We ran r2SCAN meta-GGA on the bound N–vacancy pair, with the vacancy on the Ni site, in NiSi (nickel monosilicide) (Pnma) (nitrogen with 3 Si and 1 Ni in its coordination shell) and found that its lowest of the three local vibrational mode energies of N (host atoms fixed) is 62 meV, its N vibrational energy ħω (middle of three modes, frozen host lattice) is 78 meV and its ħω_max of the three N modes (fixed host) is 81 meV.

When single K atom on free-standing monolayer 1H-WS2 with a V_WS6 vacancy complex (one W and its six S neighbours missing) is calculated with rev-vdW-DF2 on r2SCAN+rVV10 geometries (remark: not checked against measurements; the empty opening is metastable; leaving the opening costs more), the permeation barrier across the sheet, referenced to the landing site is 1.27 eV.

We ran PBE0-D3(BJ)//ωB97X-D3(BJ) on the homogeneous gas-phase ligand-transfer reaction [Ni(allyl)(Cp)] + Si2H6 → [NiH(Cp)] + CH2CHCH2SiH2SiH3 (remark: not checked against measurements; the saddle lies below the separated products) and found that its enthalpy of activation at 298 K (triplet pathway, from separated reactants) is 84.2 kJ/mol.

When a Sb cluster of 4 atoms on the Si(111) surface, each top Si site bearing a single CH3 (lowest-energy geometry found, no chemical reaction with the support) is calculated with rev-vdW-DF2 (remark: the same calculation in r2SCAN+rVV10 missed its lab check), the energy released per atom when isolated adatoms aggregate into the cluster (positive if exothermic) is 2.36 eV, the average binding energy per atom of the supported cluster, free-atom reference (positive = bound) is 2.51 eV and the ΔE of fission into supported clusters of size 2 and 2 is 2.95 eV.

We ran CCSD(T)//ωB97X-D3(BJ) on the gas-phase dissociation SiMe2(iPr) → SiMe(iPr) + CH3 (remark: not checked against measurements) and found that its D_0 is 2.67 eV.

When a (001)-oriented SrRuO3/P4mm-PbTiO3/SrRuO3 heterostructure with SrO-terminated electrodes under short-circuit boundary conditions (17 cation layers, TiO2-terminated, -2% biaxial strain, cubic perovskite SrRuO3 strained to match the film, abrupt interfaces, single domain) is calculated with PBEsol with a finer k-mesh on r2SCAN+rVV10 geometries (remark: the same calculation in HSE06 missed its lab check; sensitive to spin; carriers spilled into the film in r2SCAN+rVV10, so barriers and fields reflect a pinned band edge, not the interface), the Φn (P pointing away from the interface) is 1.42 eV, the electron SBH at the interface on the head side of the polarization vector is -0.38 eV, the Schottky barrier for holes ΦBp (P away from the contact) is 0.20 eV and the Φp (P pointing toward the interface) is 2.00 eV.

When the reaction Hf(NMe2)4 → HfC8H24N4(H)* (in which the surface's O-H bond parts, with what it took from the surface in brackets; Hf(NMe2)4 = tetrakis(dimethylamido)hafnium) at a full inhibitor layer of butanethiol (bound by BuSH + OH* → C4H9S* + H2O; 3.3 per nm²) on non-crystalline HfO2 with 6.7 surface OH groups per square nanometer (10 Pa gas pressure, 1.19 nm² cell) is calculated with transition-state theory on HSE06-D3(BJ)//r2SCAN+rVV10 (remark: not checked against measurements; one patch of a glass that a learned potential made; the product can fall back, so it assumes a further step that takes 1 s; with estimated vibrations), the log10 of the net rate per site in s⁻¹ at 150 °C, for this reaction in the absence of competing ones is -2.9, the log10 of the net rate per site in s⁻¹ at 250 °C, for this reaction in the absence of competing ones is -6.4 and the log10 of the net rate per site in s⁻¹ at 350 °C, for this reaction in the absence of competing ones is -8.7.

When CH2N on δ-Ni2Si(100), Ni-terminated, in the b < a < c axis setting is calculated with r2SCAN+rVV10//rev-vdW-DF2 (remark: the same calculation in rev-vdW-DF2 missed its lab check), the formation energy E_f with respect to gaseous CH4, NH3 and H2 is 1.55 eV.